{"compound": "deposition of solid Mo from gaseous Mo(CH₂CHCHCH₂)₃ and O₃ by Mo(CH₂CHCHCH₂)₃ + 8 O₃ → Mo + 12 CO₂ + 9 H₂, with all other species gaseous", "method": "r2SCAN+rVV10//rev-vdW-DF2", "remark": "this method missed its lab check, putting depositions too far uphill", "electronic contribution to the reaction energy [eV]": -61.63, "ΔG_rxn (200 °C, each gas at 1 bar) [eV]": -70.11, "ΔG_rxn (300 °C, each gas at 1 bar) [eV]": -71.63, "ΔG_rxn (400 °C, each gas at 1 bar) [eV]": -73.16}
{"compound": "reaction IrH(PF3)4(g) + Al(C2H5)3(g) → IrAl(s) + 4 PF3(g) + 3 C2H4(g) + 2 H2(g)", "method": "rev-vdW-DF2", "remark": "this method missed its lab check, putting depositions too far uphill", "electronic contribution to the reaction energy [eV]": 2.80, "ΔG_rxn (200 °C, each gas at 1 bar) [eV]": -2.59, "ΔG_rxn (300 °C, each gas at 1 bar) [eV]": -3.56, "ΔG_rxn (400 °C, each gas at 1 bar) [eV]": -4.52}
{"compound": "reaction of RuCl₄ vapor with 2 equiv of H₂ gas yielding solid ruthenium and 4 equiv of HCl gas", "method": "RPBE//rev-vdW-DF2", "remark": "this method missed its lab check, putting depositions too far uphill", "electronic contribution to the reaction energy [eV]": -1.73, "ΔG_rxn (200 °C, each gas at 1 bar) [eV]": -2.34, "ΔG_rxn (300 °C, each gas at 1 bar) [eV]": -2.47, "ΔG_rxn (400 °C, each gas at 1 bar) [eV]": -2.60}
{"compound": "the reaction Ir(acac)3(g) + 9 HCOOH(g) → Ir(s) + 24 CO(g) + 39/2 H2(g)", "system": "acac: acetylacetonate", "method": "RPBE//rev-vdW-DF2", "remark": "this method missed its lab check, putting depositions too far uphill", "electronic contribution to the reaction energy [eV]": 25.80, "ΔG_rxn (200 °C, each gas at 1 bar) [eV]": -2.00, "ΔG_rxn (300 °C, each gas at 1 bar) [eV]": -6.69, "ΔG_rxn (400 °C, each gas at 1 bar) [eV]": -11.40}
{"compound": "reaction Ni(acac)2(g) + 2 SiH2I2(g) → NiSi2(s) + 3 C2H2(g) + 4 CO(g) + 4 H2(g) + 4 HI(g)", "system": "acac: acetylacetonate", "method": "r2SCAN+rVV10//rev-vdW-DF2", "remark": "this method missed its lab check, putting depositions too far uphill", "electronic contribution to the reaction energy [eV]": 15.97, "ΔG_rxn (200 °C, each gas at 1 bar) [eV]": 6.27, "ΔG_rxn (300 °C, each gas at 1 bar) [eV]": 4.58, "ΔG_rxn (400 °C, each gas at 1 bar) [eV]": 2.87}
{"compound": "reaction Rh(MeCp)(chd)(g) + 24 H2O(g) → Rh(s) + 12 CO2(g) + 63/2 H2(g)", "system": "chd: 1,3-cyclohexadiene", "method": "RPBE//rev-vdW-DF2", "remark": "this method missed its lab check, putting depositions too far uphill", "electronic contribution to the reaction energy [eV]": 9.64, "ΔG_rxn (200 °C, each gas at 1 bar) [eV]": -5.30, "ΔG_rxn (300 °C, each gas at 1 bar) [eV]": -7.26, "ΔG_rxn (400 °C, each gas at 1 bar) [eV]": -9.31}
{"compound": "reaction Co(acac)2(g) + 2 SiH2Cl2(g) → CoSi2(s) + 3 C2H2(g) + 4 CO(g) + 4 H2(g) + 4 HCl(g)", "system": "acac: acetylacetonate", "method": "RPBE//rev-vdW-DF2", "remark": "this method missed its lab check, putting depositions too far uphill", "electronic contribution to the reaction energy [eV]": 13.02, "ΔG_rxn (200 °C, each gas at 1 bar) [eV]": 3.42, "ΔG_rxn (300 °C, each gas at 1 bar) [eV]": 1.73, "ΔG_rxn (400 °C, each gas at 1 bar) [eV]": 0.03}
{"compound": "reaction 17/4 IrSi(s) + Ir(Me-amd)(CO)2(g) → 7/4 Ir3Si(s) + 1/2 Si3N4(s) + SiO2(s) + 15/4 C(s) + 9/4 CH4(g)", "system": "Me-amd: N,N'-dimethylacetamidinate", "method": "r2SCAN+rVV10//rev-vdW-DF2", "remark": "this method missed its lab check, putting depositions too far uphill", "electronic contribution to the reaction energy [eV]": -9.50, "ΔG_rxn (200 °C, each gas at 1 bar) [eV]": -9.40, "ΔG_rxn (300 °C, each gas at 1 bar) [eV]": -9.36, "ΔG_rxn (400 °C, each gas at 1 bar) [eV]": -9.30}
{"compound": "reaction 6 Al(CH3CH(CH2)CH3)3(g) + Ru(CO)5(g) → RuAl6(s) + 9 CH3CH(CH3)CH3(g) + 9 CH3C(CH2)CH3(g) + 5 CO(g)", "method": "rev-vdW-DF2", "remark": "this method missed its lab check, putting depositions too far uphill", "electronic contribution to the reaction energy [eV]": 1.06, "ΔG_rxn (200 °C, each gas at 1 bar) [eV]": -10.90, "ΔG_rxn (300 °C, each gas at 1 bar) [eV]": -13.23, "ΔG_rxn (400 °C, each gas at 1 bar) [eV]": -15.52}
{"compound": "reaction 5 Al(C2H5)3(g) + TiBr4(g) → TiAl(s) + 4 Al(C2H5)2Br(g) + 7/2 C2H4(g) + 7/2 C2H6(g)", "method": "rev-vdW-DF2", "remark": "this method missed its lab check, putting depositions too far uphill", "electronic contribution to the reaction energy [eV]": -0.32, "ΔG_rxn (200 °C, each gas at 1 bar) [eV]": -3.43, "ΔG_rxn (300 °C, each gas at 1 bar) [eV]": -4.04, "ΔG_rxn (400 °C, each gas at 1 bar) [eV]": -4.64}
{"compound": "reaction Ru(EtCp)2(g) → Ru(s) + 19/2 C(s) + 9/2 CH4(g)", "method": "r2SCAN+rVV10//rev-vdW-DF2", "remark": "this method missed its lab check, putting depositions too far uphill", "electronic contribution to the reaction energy [eV]": -4.83, "ΔG_rxn (200 °C, each gas at 1 bar) [eV]": -7.13, "ΔG_rxn (300 °C, each gas at 1 bar) [eV]": -7.55, "ΔG_rxn (400 °C, each gas at 1 bar) [eV]": -7.95}
{"compound": "the reaction Ti(N(CH3)2)4(g) + Si2Cl6(g) + H2(g) → TiSi2(s) + 4 CH3NCH2(g) + 6 HCl(g)", "method": "optB88-vdW//rev-vdW-DF2", "remark": "this method missed its lab check, putting depositions too far uphill", "electronic contribution to the reaction energy [eV]": 9.96, "ΔG_rxn (200 °C, each gas at 1 bar) [eV]": 4.45, "ΔG_rxn (300 °C, each gas at 1 bar) [eV]": 3.45, "ΔG_rxn (400 °C, each gas at 1 bar) [eV]": 2.45}
{"compound": "reaction 3 Ir(acac)3(g) + 5 SiH3CH3(g) → Ir3Si5(s) + 9 CH3CHCH2(g) + 9 CH2CO(g) + 1/4 C2H4(g) + 9/2 CO2(g) + 10 H2(g)", "system": "acac: acetylacetonate", "method": "rev-vdW-DF2", "remark": "this method missed its lab check, putting depositions too far uphill", "electronic contribution to the reaction energy [eV]": 10.88, "ΔG_rxn (200 °C, each gas at 1 bar) [eV]": -9.52, "ΔG_rxn (300 °C, each gas at 1 bar) [eV]": -13.27, "ΔG_rxn (400 °C, each gas at 1 bar) [eV]": -17.01}
{"compound": "reaction 2 Ni(EtCp)2(g) + 4 SiHCl3(g) → Ni2Si(s) + 4 EtCpH(g) + 3 SiCl4(g)", "system": "EtCpH: 1-ethylcyclopentadiene", "method": "r2SCAN+rVV10//rev-vdW-DF2", "remark": "this method missed its lab check, putting depositions too far uphill", "electronic contribution to the reaction energy [eV]": -2.76, "ΔG_rxn (200 °C, each gas at 1 bar) [eV]": -3.04, "ΔG_rxn (300 °C, each gas at 1 bar) [eV]": -3.13, "ΔG_rxn (400 °C, each gas at 1 bar) [eV]": -3.22}
{"compound": "reaction Ta(CH3O)5(g) + 2 SiH4(g) → TaSi2(s) + 5 CO(g) + 23/2 H2(g)", "method": "optB88-vdW//rev-vdW-DF2", "remark": "this method missed its lab check, putting depositions too far uphill", "electronic contribution to the reaction energy [eV]": 10.29, "ΔG_rxn (200 °C, each gas at 1 bar) [eV]": 0.25, "ΔG_rxn (300 °C, each gas at 1 bar) [eV]": -1.43, "ΔG_rxn (400 °C, each gas at 1 bar) [eV]": -3.12}
{"compound": "net ALD reaction Co(CH₂CHCH₂)(CO)₃(g) + 1/2 H₂(g) → Co(s) + 3 CO(g) + 3/2 C₂H₄(g)", "method": "r2SCAN+rVV10//rev-vdW-DF2", "remark": "this method missed its lab check, putting depositions too far uphill", "electronic contribution to the reaction energy [eV]": 2.71, "ΔG_rxn (200 °C, each gas at 1 bar) [eV]": 0.44, "ΔG_rxn (300 °C, each gas at 1 bar) [eV]": -0.01, "ΔG_rxn (400 °C, each gas at 1 bar) [eV]": -0.44}